DFT results

formula, symmetry, functional, result
Sr3PbGe2Se8, C2, r2SCAN meta-GGA, calculated density 5.060 g/cm³; ⟨d_NN⟩ 2.564 Å; cell length a 10.62 Å; lattice parameter b 7.559 Å; lattice parameter c 10.20 Å; cell angle beta (conventional cell) 90.55 °
Sr6AsPSb2, "Pmm2, #25", r2SCAN meta-GGA, calculated density 4.136 g/cm³; ⟨d_NN⟩ 3.149 Å; cell length a 4.755 Å; lattice parameter b 7.605 Å; lattice parameter c 9.715 Å; mean separation ⟨d⟩ between arsenic and its 7 closest neighbors 3.162 Å
Mn8Ga3Ge, "Amm2, #38", r2SCAN meta-GGA, calculated density 6.391 g/cm³; ⟨d_NN⟩ 2.588 Å; cell length a 5.299 Å; lattice parameter b 5.296 Å; lattice parameter c 13.36 Å; mean separation ⟨d⟩ between germanium and its 9 closest neighbors 2.644 Å
ScIn3Bi2O4, "Amm2, #38", r2SCAN meta-GGA, calculated density 7.679 g/cm³; ⟨d_NN⟩ 2.367 Å; cell length a 5.302 Å; lattice parameter b 5.308 Å; lattice parameter c 13.39 Å; mean separation ⟨d⟩ between scandium and its 4 closest neighbors 2.044 Å
FeRu5Sn6, "C2/m, #12", DFT (PBEsol), calculated density 9.238 g/cm³; ⟨d_NN⟩ 2.651 Å; cell length a 10.86 Å; lattice parameter b 8.720 Å; lattice parameter c 5.402 Å; cell angle beta (conventional cell) 116.5 °
Zn2MgCdS3Se, "Pm, #6", DFT (PBEsol), calculated density 4.151 g/cm³; ⟨d_NN⟩ 2.387 Å; cell length a 5.667 Å; lattice parameter b 3.966 Å; lattice parameter c 7.878 Å; cell angle beta (conventional cell) 90.10 °
Ca2Sn4BiSb3, Pm, DFT (PBEsol), calculated density 6.866 g/cm³; ⟨d_NN⟩ 3.214 Å; mean separation ⟨d⟩ between bismuth and its 12 closest neighbors 3.457 Å; mean separation ⟨d⟩ between antimony and its 12 closest neighbors 3.431 Å
Bi3SbSe2Te4, "Pm, #6", HSE06+D3, calculated density 7.332 g/cm³; ⟨d_NN⟩ 2.993 Å; cell length a 7.389 Å; lattice parameter b 4.261 Å; lattice parameter c 10.49 Å; cell angle beta (conventional cell) 103.6 °